First-principles data

With DFT (r2SCAN), we obtain for an O atom (bonded to 3 In and 1 Ga at 1.87 to 2.20 Å) in amorphous indium gallium zinc oxide with an atomic ratio of In:Ga:Zn = 3:1:1 (sample 2, generated by quenching, no defect introduced) (remark: such values missed their lab check; a learned potential made the glass) a quadrupole coupling C_Q of ¹⁷O of 2.54 MHz and a field-gradient asymmetry η of 0.39.
With LAK on r²SCAN geometries, we obtain for an O atom (bonded to 1 In, 1 Ga and 2 Zn at 1.84 to 2.23 Å) in InGaZnO₄ in a low-density amorphous state at 5.53 g/cm³ (sample 4, generated by quenching, no defect introduced) (remark: such values missed their lab check; a learned potential made the glass) a quadrupole coupling C_Q of ¹⁷O of -3.07 MHz.
Calculations on an O atom (bonded to 3 In and 1 Zn; 2.91 Å from the defect) at an O vacancy holding one H (charge +1; as H on metal; the missing O was bonded to 2 In and 1 Ga; nearest metals In at 2.0 Å, In at 2.2 Å, Ga at 2.9 Å, In at 3.3 Å and In at 3.9 Å) in amorphous indium gallium zinc oxide with an atomic ratio of In:Ga:Zn = 4:1:1 with LAK on r²SCAN geometries (remark: such values missed their lab check; a learned potential made the glass; includes a lasting rearrangement of the glass) yield a quadrupole coupling C_Q of ¹⁷O of 2.69 MHz.
With DFT (r2SCAN), we obtain for an O atom (bonded to 2 In and 2 Zn at 1.96 to 2.22 Å) in amorphous indium gallium zinc oxide with an atomic ratio of In:Ga:Zn = 4:2:3 (sample 2, generated by quenching, no defect introduced) (remark: such values missed their lab check; a learned potential made the glass) a quadrupole coupling C_Q of ¹⁷O of -1.47 MHz and a field-gradient asymmetry η of 0.61.
Calculations on an O atom (bonded to 2 In and 2 Ga at 1.88 to 2.38 Å) in a-In-Ga-O (cation ratio In:Ga = 2:1) (sample 1, generated by quenching, no defect introduced) with LAK on r²SCAN geometries (remark: such values missed their lab check; a learned potential made the glass) yield a quadrupole coupling C_Q of ¹⁷O of -2.00 MHz.
Calculations on an O atom (bonded to 2 In, 1 Ga and 1 Zn; to 2 In and 1 Ga without the defect; 2.58 Å from the defect) at interstitial H (charge -1; as H on metal; nearest metals Zn at 1.6 Å, Ga at 2.2 Å, Zn at 2.7 Å, Ga at 2.9 Å and In at 3.0 Å) in amorphous indium gallium zinc oxide with an atomic ratio of In:Ga:Zn = 1:3:2 with LAK on r²SCAN geometries (remark: such values missed their lab check; a learned potential made the glass; usually not the lowest form at this charge) yield a quadrupole coupling C_Q of ¹⁷O of 2.78 MHz.
Calculations on an O atom (bonded to 3 Ga; 3.52 Å from the defect) at an O vacancy (charge +2; the missing O was bonded to 3 Ga; nearest metals Ga at 2.3 Å, Ga at 2.4 Å, Ga at 2.7 Å, Ga at 3.0 Å and Ga at 3.3 Å) in a-Ga₂O₃ with HSE06 on r²SCAN geometries (remark: such values missed their lab check; a learned potential made the glass) yield a quadrupole coupling C_Q of ¹⁷O of 5.02 MHz.
Calculations on an O atom (bonded to 1 In, 1 Ga and 2 Zn at 1.86 to 2.35 Å) in amorphous In-Ga-Zn oxide (In:Ga:Zn = 1:3:6) (defect-free, quenched sample 1) with r²SCAN with semicore states (remark: such values missed their lab check; a learned potential made the glass) yield a quadrupole coupling C_Q of ¹⁷O of -2.88 MHz.
Calculations on an O atom (bonded to 3 In; 3.13 Å from the defect) at an O vacancy (charge +2; the missing O was bonded to 3 In and 1 Zn; nearest metals Zn at 2.1 Å, In at 2.2 Å, In at 2.8 Å, In at 2.9 Å and Ga at 3.1 Å) in amorphous indium gallium zinc oxide with an atomic ratio of In:Ga:Zn = 2:1:1 with LAK on r²SCAN geometries (remark: such values missed their lab check; a learned potential made the glass; includes a lasting rearrangement of the glass) yield a quadrupole coupling C_Q of ¹⁷O of 3.79 MHz.
Calculations on an O atom (bonded to 1 Ga and 3 Zn at 1.84 to 2.07 Å) in amorphous indium gallium zinc oxide with an atomic ratio of In:Ga:Zn = 1:1:2 (sample 3, generated by quenching, no defect introduced) with DFT (r2SCAN) (remark: such values missed their lab check; a learned potential made the glass; the sign means little, as η is near 1) yield a quadrupole coupling C_Q of ¹⁷O of 1.88 MHz and a field-gradient asymmetry η of 0.94.
Calculations on an O atom (bonded to 3 In at 2.03 to 2.11 Å) in a-In₂O₃ (sample 3, generated by quenching, no defect introduced) with r²SCAN with semicore states (remark: such values missed their lab check; a learned potential made the glass) yield a quadrupole coupling C_Q of ¹⁷O of 5.54 MHz.
With HSE06 on r²SCAN geometries, we obtain for an O atom (bonded to 4 In; 3.41 Å from the defect) at an O vacancy holding one H (charge +1; as H on metal; the missing O was bonded to 3 In and 1 Ga; nearest metals Ga at 1.8 Å, In at 2.3 Å, In at 2.4 Å, In at 2.8 Å and In at 3.7 Å) in amorphous In-Ga oxide (In:Ga = 3:1) (remark: such values missed their lab check; a learned potential made the glass) a quadrupole coupling C_Q of ¹⁷O of 3.94 MHz.
With LAK on r²SCAN geometries, we obtain for an O atom (bonded to 2 In and 2 Zn at 2.04 to 2.29 Å) in amorphous indium gallium zinc oxide with an atomic ratio of In:Ga:Zn = 5:1:6 (sample 3, generated by quenching, no defect introduced) (remark: such values missed their lab check; a learned potential made the glass) a quadrupole coupling C_Q of ¹⁷O of 3.60 MHz.
Calculations on an O atom (bonded to 2 In and 1 Ga; to 3 In and 1 Ga without the defect; 2.18 Å from the defect) at an O vacancy (charge +2; the missing O was bonded to 1 In, 1 Ga and 1 Zn; nearest metals Ga at 1.9 Å, In at 2.1 Å, Zn at 2.3 Å, Zn at 3.2 Å and Zn at 3.3 Å) in amorphous indium gallium zinc oxide with an atomic ratio of In:Ga:Zn = 1:1:4 with LAK on r²SCAN geometries (remark: such values missed their lab check; a learned potential made the glass; includes a lasting rearrangement of the glass) yield a quadrupole coupling C_Q of ¹⁷O of 3.95 MHz.
Calculations on an O atom (bonded to 1 In and 3 Zn; 3.47 Å from the defect) at interstitial H (charge -1; as a hydroxyl; nearest metals Zn at 2.3 Å, Zn at 2.3 Å, Zn at 2.6 Å, Zn at 2.7 Å and Zn at 2.9 Å) in amorphous In-Zn oxide (In:Zn = 1:5) with LAK on r²SCAN geometries (remark: such values missed their lab check; a learned potential made the glass; it may ionize in a larger cell; metals trap two of the electrons, and in HSE06 such forms are almost never as stable as charge +1) yield a quadrupole coupling C_Q of ¹⁷O of 2.99 MHz.